Calculated properties

| compound | case | method | remark | result |
|---|---|---|---|---|
| Ir(111), with a quarter layer of O in fcc hollows (2×2) | Al atom (in CH3Al; bonded to C, and to O and 2 Ir of the surface) of reacted AlHMe2 (split into CH3Al (on Ir and O), H (on Ir) and CH3 (on O)), coverage 0.98 per nm² | r2SCAN on r2SCAN+rVV10 geometries | other products may be lower | Bader charge of Al (ground state) 2.26 e; Bader charge of Al (with the core hole, counting its charge) 1.91 e; adsorbate's gain of Bader electrons with the core hole (which overstates the charge transfer) 1.15 |
| gaseous SiH2Me2 | name: dimethylsilane | B2GP-PLYP-D3(BJ)//ωB97X-D3(BJ) | not checked against measurements | vertical ionization energy 11.08 eV; adiabatic ionization energy 9.93 eV |